- aminated m-HfO₂(001) (3.8 μ-NH₂ nm⁻², 3.8 μ-OH nm⁻²), surface Hf atom (bonded to 5 O and N, and to F of the adsorbate; 1.2 Å below the adsorbate-free surface's top heavy atom) beside intact adsorbed MoF6, at a coverage of 0.95/nm²: HSE06 ΔSCF on r²SCAN+rVV10 geometries (remark: its lab check passed, but had no case like this; the surface is metastable, as it has a lower form; its calibration, in a metal, may not carry over; at best metastable, as a reacted form is lower; less sure for a transition metal in a compound) Hf 4f7/2 binding energy (referenced to the vacuum level of the adsorbate-free surface, calibrated to one measured line) 20.66 eV